* CFeRu2Zr [P4/mmm, No. 123]: r2SCAN meta-GGA (ρλ)_max (worst transport axis) 28.4 ×10⁻¹⁶ Ω m²